Simulation summary

[r2SCAN] Ba3SrPa2O9 in C2: C11 = 145 GPa, C12 = 71.4 GPa, C13 = 75.6 GPa, C22 = 181 GPa, C23 = 73.3 GPa, C33 = 159 GPa
[r2SCAN] Rh5InAl4 in P4/mmm: C11 = 359 GPa, C12 = 109 GPa, C13 = 145 GPa, C33 = 299 GPa, C44 = 105 GPa, C66 = 103 GPa
[r2SCAN] Y6P3TeS2 in C2/m: C11 = 185 GPa, C12 = 29.3 GPa, C13 = 35.4 GPa, C22 = 160 GPa, C23 = 69.0 GPa, C33 = 151 GPa
[r2SCAN] RuCuZnAl in Pmmm: C44 = 44.7 GPa, C55 = 130 GPa, C66 = 129 GPa
[r2SCAN] KYO2 in R-3m: C11 = 205 GPa, C12 = 57.0 GPa, C13 = 36.3 GPa, C33 = 147 GPa, C44 = 37.0 GPa, C14 = 4.4 GPa
[r2SCAN] MnFe3Si4 in R3: C11 = 373 GPa, C12 = 146 GPa, C13 = 124 GPa, C33 = 360 GPa, C44 = 114 GPa, C14 = -8.0 GPa
[r2SCAN] Sc3Co2Sn4 in C2/m: C11 = 117 GPa, C12 = 71.9 GPa, C13 = 42.3 GPa, C22 = 157 GPa, C23 = 42.6 GPa, C33 = 158 GPa
[r²SCAN+rVV10] TaVTe4 in P2/m: C44 = 10.0 GPa, C55 = 9.1 GPa, C66 = 34.0 GPa, C15 = 0.3 GPa, C25 = -0.3 GPa, C35 = 0.3 GPa
[r2SCAN] NbCo2B2 in Cmc2_1: C44 = 159 GPa, C55 = 195 GPa, C66 = 189 GPa
[r²SCAN+rVV10] CsTbS2 in P63/mmc: C11 = 85.0 GPa, C12 = 28.9 GPa, C13 = 26.9 GPa, C33 = 93.1 GPa, C44 = 26.7 GPa
[r2SCAN] Cr3MnB4 in Pmm2: C44 = 220 GPa, C55 = 225 GPa, C66 = 273 GPa
[r2SCAN] La5Zn2Sn5 in C2/m: C11 = 114 GPa, C12 = 38.0 GPa, C13 = 27.6 GPa, C22 = 106 GPa, C23 = 42.1 GPa, C33 = 73.8 GPa
[r2SCAN] Na3CaMg3AlF14 in R-3m: C11 = 140 GPa, C12 = 48.4 GPa, C13 = 44.2 GPa, C33 = 152 GPa, C44 = 46.6 GPa, C14 = 1.3 GPa
[r2SCAN] RuGe2 in C2/m: C44 = 101 GPa, C55 = 123 GPa, C66 = 83.4 GPa, C15 = -10.6 GPa, C25 = -22.8 GPa, C35 = -11.6 GPa
[r2SCAN] LuMoO4Cl in P-1: C45 = 7.4 GPa, C46 = 1.8 GPa, C56 = -9.2 GPa
[r2SCAN] La4O4Se3 in Amm2: C11 = 146 GPa, C12 = 46.3 GPa, C13 = 46.8 GPa, C22 = 170 GPa, C23 = 60.3 GPa, C33 = 117 GPa
[r²SCAN+rVV10] Cs2PbCl6 in Fm-3m: C11 = 23.0 GPa, C12 = 11.7 GPa, C44 = 11.1 GPa
[r2SCAN] Sc2ZnAl in Fm-3m: C11 = 112 GPa, C12 = 67.0 GPa, C44 = 89.6 GPa
[r2SCAN] Ag4Au5Bi in P4/mmm (remark: elastically unstable): C11 = 106 GPa, C12 = 114 GPa, C13 = 102 GPa, C33 = 133 GPa, C44 = 31.6 GPa, C66 = 54.2 GPa
[r2SCAN] GdFe2B2 in I4/mmm: C11 = 222 GPa, C12 = 173 GPa, C13 = 78.8 GPa, C33 = 184 GPa, C44 = 103 GPa, C66 = 157 GPa
[r2SCAN] Pr2BiO2 in I4/mmm: C11 = 123 GPa, C12 = 58.5 GPa, C13 = 36.3 GPa, C33 = 102 GPa, C44 = 23.3 GPa, C66 = 48.4 GPa
[r2SCAN] TiMoN2 in P4/mmm: C11 = 439 GPa, C12 = 300 GPa, C13 = 117 GPa, C33 = 646 GPa, C44 = 93.4 GPa, C66 = 274 GPa
[r²SCAN+rVV10] Sr3TeS2 in P-3m1: C11 = 85.3 GPa, C12 = 24.1 GPa, C13 = 32.0 GPa, C33 = 77.5 GPa, C44 = 39.7 GPa, C14 = 10.7 GPa
[r2SCAN] ZnGa2Se2S2 in C2: C46 = 0.1 GPa